Crystal	Symmetry	Method	Result
Th₂LiCs₃S₆	C2/m, #12	HSE06	theoretical bandgap energy 3.58 eV
In₃Pt₂Sr₃	C2/m, #12	r2SCAN	unscreened free-carrier plasma energy ħω_p 3.91 eV; smallest principal value of unscreened ħω_p 3.18 eV; lowest plasmon energy ħω_pl 10.55 eV; plasmonic figure of merit −ε′/ε″ at 633 nm 0.70; solar absorptance at zero transmittance 37 %; visible light transmittance of a 10 nm film 39 %
Zn₂La₂Ge	C2/m, #12	r2SCAN	mean Bader effective charge QB of La 1.35 e; mean Bader effective charge QB of Zn -0.72 e; mean Bader effective charge QB of Ge -1.27 e
GaCo₃La₆	P2₁/m, #11	r2SCAN	La 5d orbital occupancy per atom 2.3; La 5d-band center vs. EF (occupied states) -1.60 eV; La 4f orbital occupancy per atom 0.2; La 4f-band center vs. EF (occupied states) -1.27 eV; Co 3d orbital occupancy per atom 8.0; Co 3d-band center vs. EF (occupied states) -1.49 eV
Pt₂CoMn	P4/mmm, #123	r2SCAN	Drude plasma energy ħΩ_p 4.71 eV; rms band velocity at the Fermi level 5.51 ×10⁵ m/s; ρ0λ product 13.2 ×10⁻¹⁶ Ω m²; minimum plasma frequency 4.70 eV; plasma frequency along the direction where it is highest 4.75 eV; resistivity–mean free path product along the best axis 11.9 ×10⁻¹⁶ Ω m²
SrLaNi2Sn4	Amm2	r2SCAN	Drude plasma energy ħΩ_p 4.07 eV; rms band velocity at the Fermi level 5.95 ×10⁵ m/s; ρ0λ product 18.3 ×10⁻¹⁶ Ω m²; minimum plasma frequency 3.13 eV; plasma frequency along the direction where it is highest 4.59 eV; resistivity–mean free path product along the best axis 14.0 ×10⁻¹⁶ Ω m²
V₃SeBr₇	Cm, #8	r2SCAN+U+rVV10	CBM effective mass 12.00 m_0
C₂₂H₃₂N₂O₁₁	P1, #1	r2SCAN+rVV10	C 2p orbital occupancy per atom 2.7; centroid of the occupied C 2p PDOS (E_VBM = 0) -4.26 eV; H 1s orbital occupancy per atom 0.6; centroid of the occupied H 1s PDOS (E_VBM = 0) -5.36 eV; O 2p orbital occupancy per atom 4.7; centroid of the occupied O 2p PDOS (E_VBM = 0) -3.19 eV
K₂Co(CO₃)₂·4H₂O	P2₁/c, #14	r2SCAN+U+rVV10	mean Bader basin volume V_Bader of K 19.0 Å3; mean Bader basin volume V_Bader of Co 9.3 Å3; mean Bader basin volume V_Bader of H 1.6 Å3; mean Bader basin volume V_Bader of C 3.4 Å3; mean Bader basin volume V_Bader of O 16.2 Å3
PtPd₆Mo₂	C2/m, #12	r2SCAN	unscreened free-carrier plasma energy ħω_p 3.35 eV; smallest principal value of unscreened ħω_p 2.82 eV; lowest plasmon energy ħω_pl 8.80 eV; plasmonic figure of merit −ε′/ε″ at 633 nm 0.10; solar absorptance at zero transmittance 31 %; visible light transmittance of a 10 nm film 10 %
Zr6NiSn2H10	P-62c	r2SCAN	zirconium 4d density of states at the Fermi energy per eV per zirconium atom 1.00; nickel 3d density of states at the Fermi energy per eV per nickel atom 0.54; tin 5s density of states at the Fermi energy per eV per tin atom 0.026; tin 5p density of states at the Fermi energy per eV per tin atom 0.26; hydrogen 1s density of states at the Fermi energy per eV per hydrogen atom 0.020
CuRb₂SbCl₆	Fm3̄m, #225	r2SCAN+rVV10 shifted to the HSE06 gap	n(0) 2.23; high-frequency dielectric constant 4.96; refractive index at a wavelength of 589 nm 2.51; direct absorption edge (α = 1 μm⁻¹) 2.85 eV; theoretical blueshift of the absorption onset from the bandgap 1.22 eV; direct absorption edge (α = 10 μm⁻¹) 2.85 eV